monoclinic Mo2SSe2Te (No. 11), ultrathin sheet, 1 layer by r2SCAN (remark: doubtful) -> electron affinity 3.82 eV
trigonal Si3H (No. 164), ultrathin sheet, 1 layer by rev-vdW-DF2 -> electron affinity 3.92 eV
wurtzite InN(10-10) slab (No. 186), 12.3 Å film by HSE06 -> electron affinity 4.78 eV; vs lab value: InN (P63mc): electron affinity = 5.8 eV (approximate value)
Ga2NAs (P3m1), (11-20) surface, 7.3 Å film by PBE -> electron affinity 4.42 eV
scheelite-type RbTcO4(001) slab, 6.5 Å film by MS2 -> electron affinity 3.73 eV
orthorhombic PbO (No. 31), ultrathin sheet, 2 layers by rev-vdW-DF2 -> electron affinity 2.77 eV
scheelite-type CaMoO4 (I41/a), (001) surface, 8.5 Å film by PBEsol -> electron affinity 4.10 eV
rhombohedral Bi2Se3 (No. 166), ultrathin sheet, 3 layers by PBE+D3(BJ) -> electron affinity 5.10 eV